Calculated properties

- Cl_O in low-density a-InGaZnO4 (5.53 g/cm³), O position with first-shell Ga at 1.81, 1.90 Å and In at 2.14 Å in the undefected host, E_F at the CB minimum, (1/2)Cl2 and (1/2)O2 as energy references: HSE06 (relaxed in HSE06) (remark: a learned potential made the glass; not checked against measurements; one site in one model) ΔE_f (charge +1) 1.67 eV